First-principles data

According to optB86b-vdW on r²SCAN geometries, Ru diffusion via vacancies in cubic hafnium(IV) carbide (HfC) [Fm-3m] (occupying the C lattice site, associated with a missing C atom) (remark: not checked against measurements) has an impurity–vacancy binding energy (positive if attractive) of 0.54 eV. At the PBEsol on HSE06 geometries level, the In-Be pair (In_Ga–Be_Ga) in beta-gallium sesquioxide [C2/m] (charge 0, spin 1/2, on the Ga site with 4 O at a mean 1.84 Å and the Ga site with 6 O at a mean 2.00 Å, about C1 symmetry, nucleus: Ga with 4 O at 1.83 to 1.87 Å, 3.15 Å from the atom with the most spin) (remark: the isotropic part lacks core polarization) shows a Fermi contact term for ⁶⁹Ga of -17.9 MHz and a b(⁶⁹Ga) (axial hf term, A∥ = a + 2b) of 0.43 MHz. According to HSE06 on r²SCAN geometries, an O atom (bonded to 1 Ga and 3 Zn; 2.77 Å from the defect) at an O vacancy holding two H (charge +2; as one H on metal and a hydroxyl; the missing O was bonded to 2 Ga and 1 Zn; nearest metals Ga at 1.7 Å, Zn at 2.0 Å, Ga at 2.9 Å, Zn at 3.0 Å and Ga at 3.3 Å) in a-GaZnO (Ga:Zn = 1:5) (remark: such values missed their lab check; a learned potential made the glass; the sign means little, as η is near 1) has a C_Q(¹⁷O) of -2.19 MHz. At the LAK on r²SCAN geometries level, an H atom (neighbours Ga at 1.57 Å (which has 3 O); nearest O at 2.26 and 2.42 Å) at an O vacancy with one H 2.5 Å away (charge 0; as H on metal; the missing O was bonded to 2 Ga and 1 Zn; the metals nearest to the vacant site are Ga at 1.7 Å, Ga at 1.8 Å, Zn at 2.4 Å, Ga at 2.9 Å and Ga at 3.1 Å) in amorphous Ga-Zn oxide (Ga:Zn = 5:1) (remark: not checked against measurements; a learned potential made the glass; this form is never the stable one in HSE06) shows an isotropic hyperfine constant A_iso of ¹H of 3.1 MHz, a ¹H HFCC (smallest-magnitude principal component) of 1.2 MHz, a ¹H hyperfine coupling tensor principal component (intermediate in magnitude) of 1.7 MHz and a strongest principal hyperfine coupling to the hydrogen-1 nucleus of 6.4 MHz. At the HISS level, Hf on Zn's site near the interface of amorphous HfO2 on amorphous InGaZn4O7 (4.1 Å into the amorphous InGaZn4O7 from interface 1, at a site bonded to 4 O) (remark: one site in one model; shallow levels aren't counted) shows a stable charge state q for any EF in the a-InGaZn4O7 gap of 2 e. According to DFT-HSE06, Ge on Al's site in alpha-Al2O3 [R-3c] (net spin 0 μB at charge +1 and 1 μB at charge 0) (remark: one charge is never the lowest (negative U); from an extrapolated curve; such barriers missed their lab check, and real ones can be far lower) has a classical thermal barrier for electron capture from the 1D configuration-coordinate model, starting charge state +1 of 0.01 eV. According to RPBE//r²SCAN+rVV10, the etch step *TaOCl + *Cl → TaOCl2(g) (the Ta is an adatom, and takes Cl from the terrace) on Ta(110) with 4.9 Cl per nm² on its terrace (1.23 nm² cell) (remark: not checked against measurements) has an activation barrier of 0.53 eV and a backward barrier from an intermediate of 0.19 eV. At the PBEsol ΔSCF on r²SCAN geometries level, the Ge-Al pair (Ge_Zr–Al_Zr) in baddeleyite (zirconium(IV) oxide) (charge -1, atom: Ge with 5 O at 1.83 to 1.95 Å, part of the defect) (remark: such values missed their lab check) shows a Ge 2p binding energy minus that of germanium substituting for zirconium in charge state 0 of -0.09 eV. At the r²SCAN on HSE06 geometries level, the Cu-S pair (Cu_i–S_O) in monoclinic hafnium(IV) oxide [P21/c] (charge +2, spin 1/2, on the O site with 3 Hf at a mean 2.08 Å, about C1 symmetry, nucleus: O with 1 Cu at 1.95 Å and 3 Hf at 2.14 to 2.18 Å, 1.95 Å from the atom with the most spin) shows a ¹⁷O quadrupolar coupling constant CQ of -3.21 MHz and a Voronoi atomic spin population ρ of 0.091 electrons. According to r²SCAN+rVV10 with HSE06 band edges, Mn at an interstitial site (Mn_i) in greenockite (cadmium monosulfide) (remark: a lower state may be missing) has a zero-phonon transition energy for hole capture by the q = +1 defect of 1.96 eV, a reorganization energy for hole capture by the q = +1 defect of 0.61 eV, a mean energy of the phonons coupled to hole capture by a centre of charge +1 of 14 meV, a lower-bound estimate of the Huang–Rhys parameter S for hole trapping in charge state +1 of 42.4, a classical hole capture barrier (q = +1) of 0.75 eV and a full width at half maximum of the emission band at 300 K for hole capture at charge +1 of 0.42 eV. At the rev-vdW-DF2 level, AlI2 adspecies on the Al termination of Ni2Al3(10-11) (remark: some starts fell apart, so it may be short-lived) shows a total net Bader charge summed over the adsorbate atoms of -0.80 e, a work function shift on adsorption at 1 adsorbate per 1.21 nm² of 0.81 eV and a highest unscaled harmonic adsorbate frequency ω_max of 367 cm-1. At the HISS level, Ge on Ga's site next to a vacancy of N in wurtzite GaN [P63mc] (net spin 0 μB at charge +2 and 1 μB at charge +1, in a metastable form at charge +1) (remark: the pair isn't bound at some charges; such values missed their lab check) shows a full width at half maximum of the emission band at 0 K for hole capture at charge +1 of 0.38 eV. At the r²SCAN+rVV10 level, SiMe3(NMe2) adsorbed on α-cristobalite SiO2(101) with 4.9 OCH3 per nm² (adsorbed as the whole molecule, 0.61 per square nanometre) (remark: at best metastable, as a reacted form is lower in r2SCAN+rVV10) shows a q_ads (Bader, net) of 0.02 e and a vacuum level shift ΔE_vac due to adsorption of 0.21 eV. At the LAK on r²SCAN geometries level, an In atom (with a share of the trapped electrons; neighbours O at 2.15, 2.17, 2.25 and 2.30 Å; nearest metal Ga at 2.76 Å; 2.13 Å from the defect) at an O vacancy with one H 3.9 Å away (charge -1; as H on metal; the missing O was bonded to 2 Ga and 1 Zn; the metals nearest to the vacant site are Ga at 1.3 Å, Ga at 2.1 Å, In at 2.1 Å, Ga at 3.3 Å and Ga at 3.4 Å) in amorphous In-Ga-Zn oxide (In:Ga:Zn = 1:2:1) (remark: such values missed their lab check, which had only other elements; a learned potential made the glass; metals trap two of the electrons, and in HSE06 such forms are almost never as stable as charge +1) shows an indium-115 quadrupolar coupling C_Q of 387 MHz and a quadrupole asymmetry parameter η of 0.84. According to DFT-HSE06, ZrO2, tetragonal, S.G. P42/nmc, cation sites 3.12% Sr and 6.25% Nb (stress-free, Zr29Nb2SrO64 SQS supercell, one configuration) (remark: not checked against measurements; the tetragonal cell is distorted, and is tetragonal only on average) has a calculated band gap (counting any defect levels) of 5.0 eV. According to G0W0@ωB97X-D3(BJ)//ωB97X-D3(BJ), gaseous Sn(dmamp)2 (name: bis(1-dimethylamino-2-methyl-2-propoxo)tin) (remark: not checked against measurements) has a binding energy of the occupied level numbered 20 from the HOMO, degenerate sets counted once of 22.0 eV, a binding energy of the occupied level numbered 21 from the HOMO, degenerate sets counted once of 22.5 eV, a binding energy of the occupied level numbered 22 from the HOMO, degenerate sets counted once of 23.1 eV, a binding energy of the occupied level numbered 23 from the HOMO, degenerate sets counted once of 24.1 eV, a binding energy of the occupied level numbered 24 from the HOMO, degenerate sets counted once of 28.4 eV and a binding energy of the occupied level numbered 25 from the HOMO, degenerate sets counted once of 29.2 eV. At the RPBE//r²SCAN+rVV10 level, the reaction Ga(CH3)3(g) → Ga(CH3)2* + CH3* (dissociative adsorption) at two neighbouring atoms of a step's edge (bare Si and bare Si) on 2×1-reconstructed Si(001) with unrebonded SB steps, otherwise H-terminated (4.73 nm² supercell) (remark: not checked against measurements; its electronic state is in doubt) shows a binding energy before reaction (negative if bound) of 0.50 eV. According to DFT-PBEsol, Al/V co-substituted ZrO2 (monoclinic, P21/c) with cation fractions of 3.12% and 3.12%, respectively (stress-free, Zr30AlVO64 SQS supercell, one configuration) (remark: not checked against measurements) has a mean optical dielectric constant of 5.38. According to DFT-r2SCAN, a Mo atom (bonded to 1 O at 2.10 Å, 1 C at 2.28 Å and 8 Mo at 2.61 to 3.26 Å; bonded to the added C; in the electrode's outer plane) at C on O's site (0.9 Å outside the electrode's outer plane) in a stack of Mo(110)/a-Al2O3/Mo(110) MIM structure with 6.2 added oxygen atoms per nm² (remark: one small model of the interface; the stack has a lower, rebuilt form; includes a wider rearrangement of the stack; atoms move off their sites) has a molybdenum net charge from Bader partitioning of the ground-state density of 0.53 e. At the DFT-r2SCAN level, interstitial O at the coincidence interface of tetragonal MoSi2(110) with β-Si3N4(0001) (one solute atom per 0.53 nm², with Si3N4 strained 3.1% and 2.8% to fit a 3:1 surface-cell match at 29.9° rotation) (remark: this method missed its lab check; an idealized interface, with no sites tried inside the Si3N4; the fracture surfaces are metastable; holds only for this coverage, as the guest rebuilds the face; includes a transfer of charge that parted faces wouldn't have) shows a change in ideal work of separation per segregant atom, Rice-Wang thermodynamic model, segregant on the Si3N4 fracture surface (negative if embrittling) of 1.74 eV and a change in interfacial work of separation ΔW_sep per area, solute on the Si3N4 side after fracture of 0.53 J m⁻². At the PBEsol on HSE06 geometries level, a Si dangling bond (backed by three C) with Sb in place of the Si (charge +1; spin moment 1 μB; 0.5 Å into the 4H-SiC from the interface at the Si face (0001) of 4H-SiC; nearest its centre are Sb at 0.0 Å, C at 2.1 Å and C at 2.1 Å) in a stack of SiO2 on the {0001} faces of 4H-SiC (remark: atoms' shifts narrowly missed their lab check; one small model of the interface) shows a defect-induced initial-state Si 2p CLS of a single atom at 3.2 Å from the centre of the defect of 0.40 eV, a ground-state (initial-state) Si 2p binding-energy shift due to the defect, averaged over 2 atoms 3.3 Å from the defect's centre, 3rd highest in value of the 3 sorts at that distance of 0.38 eV, an initial-state Si 2p CLS due to the defect, average of 2 atoms at r = 3.3 Å from the defect center, the 2nd highest of 3 sets at that distance of 0.50 eV, an initial-state Si 2p BE shift due to the defect for the atom with the highest of 3 distinct values 3.3 Å from its center of 0.57 eV and a defect-induced initial-state O 1s CLS of a single atom at 3.4 Å from the centre of the defect of 0.48 eV. According to RPBE//rev-vdW-DF2, splitting of Ru(CO)5* into Ru(CO)4* and CO* on the (0001) face of ruthenium with preadsorbed oxygen at 5.0 × 10¹⁴ cm⁻² (supercell area of 1.59 nm²) (remark: the top lies below the separated reactants or products) has an ETS − E(gas-phase reactant) of -1.17 eV and a transition-state destabilization relative to the clean surface, both energies referenced to the gas (positive = less stable) of 1.07 eV. At the ωB97X-D3(BJ) level, the gas-phase ligand-exchange TS for NbBr5 + BCl3 → NbBr4Cl + BBrCl2 (step 2 of the 2-step singlet mechanism) shows a magnitude of ν_imag of 179 cm-1 and a sum of Hirshfeld charges on the atoms of the first reactant of 0.14 e. At the HSE06 on r²SCAN geometries level, an O atom (bonded to 2 In and 1 Ga; 3.20 Å from the defect) at an O vacancy (charge +2; the missing O was bonded to 1 In and 2 Ga; nearest metals Ga at 2.1 Å, Ga at 2.2 Å, In at 2.9 Å, In at 3.3 Å and Ga at 3.4 Å) in a-InGaO (In:Ga = 1:2) (remark: such values missed their lab check; a learned potential made the glass) shows a C_Q(¹⁷O) of 5.25 MHz. According to DFT-r2SCAN, a Zn atom (bonded to 5 O; to 4 O without the defect; 2.62 Å from the defect) (the lower in coupling of 2 such) at interstitial H (charge +1; as a hydroxyl; nearest metals Ga at 2.3 Å, Zn at 2.6 Å, Zn at 2.6 Å, Ga at 3.0 Å and Zn at 3.3 Å) in a-GaZnO (Ga:Zn = 2:1) (remark: such values missed their lab check; a learned potential made the glass) has a nuclear quadrupole coupling constant C_Q of ⁶⁷Zn of 9.4 MHz and a quadrupole asymmetry parameter η of 0.74. According to DFT-HSE06, the F-Mo pair (F_i–Mo_In) in bixbyite diindium trioxide [Ia-3] (charge 0, spin 1, on the In site with 6 O at a mean 2.19 Å, about C1 symmetry, nucleus: In with 6 O at 2.13 to 2.22 Å, 3.35 Å from the atom with the most spin) has a Voronoi atomic spin population ρ of 0.006 electrons, a s-orbital spin population in the atom's PAW sphere of 0.006 electrons and a p-orbital spin population in the atom's PAW sphere of 0.002 electrons. According to optB88-vdW//rev-vdW-DF2, the reaction SiF3N(CH3)2* → N(CH3)2* + SiF3* on Si-terminated Mo5Si3(110) (remark: the same calculation in rev-vdW-DF2 missed its lab check; DFT didn't follow the whole path) has an ETS − EIS, with the adsorbed reactant as initial state of 0.41 eV and an ETS − E(gas-phase reactant) of -0.18 eV. At the r²SCAN+rVV10 on rescaled PBEsol geometries level, the A step (close-packed, with a square microfacet) on the (111) surface of Ni [Fm-3m] (unreconstructed, one layer high, from the vicinal (557) surface with terraces 12.0 Å wide) (remark: this method missed its lab check) shows a step formation energy E_step per unit cell along the step of 471 meV and a step energy per unit length of 191.9 meV/Å. At the r²SCAN with a full core hole level, an O atom (neighbours In at 2.09 Å (which has 5 O), In at 2.15 Å (5 O), In at 2.18 Å (6 O)) in a-In–Ga–Zn–O with cation ratio In:Ga:Zn = 10:1:1 (undefected host, quenched structure no. 1, broadening width 1 eV, energies corrected to reproduce the experimental peak in ZnO) (remark: not checked against measurements; a learned potential made the glass) shows a maximum cross-section σ_max of the 1st of 2 O K-edge absorption peaks of 1.14 Mb and a σ_peak (O K-edge, 2nd of 2 peaks) of 0.61 Mb. At the PBEsol on HSE06 geometries level, interstitial H (charge +1; 1.3 Å into the Si from the interface; nearest its centre are H at 0.0 Å, Si at 1.6 Å and Si at 1.6 Å) in a stack of strained Si pseudomorphic on Si0.75Ge0.25(001) (remark: atoms' shifts narrowly missed their lab check; one small model of the interface) shows a defect-induced ΔEB(Si 2p) (initial state, averaged over 2 atoms 1.6 Å from the defect center) of 0.86 eV, a defect-induced ΔEB(Si 2p) (initial state, averaged over 2 atoms 3.0 Å from the defect center) of 0.32 eV, a defect-induced ΔEB(Si 2p) (initial state, averaged over 4 atoms 3.1 Å from the defect center) of 0.32 eV, a defect-induced ΔEB(Si 2p) (initial state, averaged over 4 atoms 4.0 Å from the defect center) of 0.27 eV, a defect-induced ΔEB(Ge 2p) (initial state, averaged over 2 atoms 4.0 Å from the defect center) of 0.26 eV and a defect-induced ΔEB(Si 2p) (initial state, averaged over 2 atoms 4.1 Å from the defect center) of 0.26 eV. At the HISS level, O_i point defect near the interface of a-La2O3 on a-SiO2 (4.4 Å into the amorphous La2O3 from interface 1, bonded to 2 La + 1 Si at charge +2, bonded to 2 La + 1 Si at charge -2, Fermi level at the VBM of amorphous La2O3, against O2 molecules) (remark: one site in one model; includes a wider rearrangement of the stack; the defect moves or rebonds away from this site; not converged with the cell's size; its depth differs with its charge; not checked against measurements) shows a formation energy for a defect charge of +1 of -1.46 eV. According to DFT-r2SCAN, an O atom (bonded to 2 In and 2 Zn; to 2 In and 1 Zn without the defect; 2.88 Å from the defect) at interstitial H (charge -1; as H on metal; nearest metals In at 1.8 Å, Zn at 2.5 Å, Zn at 2.6 Å, Zn at 2.7 Å and Zn at 3.2 Å) in a-InZnO (In:Zn = 1:3) (remark: such values missed their lab check; a learned potential made the glass; usually not the lowest form at this charge; the sign means little, as η is near 1) has a C_Q(¹⁷O) of -1.86 MHz and a quadrupole asymmetry parameter η of 0.92.